DFT results

TiGaB [P$\bar{6}$m2] | r²SCAN+D3(BJ) (remark: doubtful: the cell and its end members may not have kept one structure) | mixing energy relative to TiB$_{2}$ and TiGa$_{2}$ in the P6/mmm structure 390.1 meV atom⁻¹